Cu2HgSnS3Te [Cm], Se substituting for S (site 2 of 2), 1 in 12; BEEF-vdW (remark: doubtful: it includes the strain energy of another functional's geometry); energy of substitution: 0.09 eV